First-principles data

According to DFT (r2SCAN), Tb3Al6C6H2 [R-3m] (face: (1 1 6)) has a largest {hkl} Wulff area fraction of 47 % and a Wulff shape elongation of 1.